{"compound": "ScCuPbS3", "space_group": "Cmcm, #63", "method": "r2SCAN meta-GGA", "electronic permittivity": 10.22}
{"compound": "NaBiS2", "space_group": "Fd-3m", "method": "G₀W₀@r2SCAN (with r2SCAN's spin-orbit coupling added)", "computed least direct gap by G0W0 with spin-orbit coupling [eV]": 2.20, "computed excess of the least direct gap over the band gap by G0W0 with spin-orbit coupling [eV]": 0.29}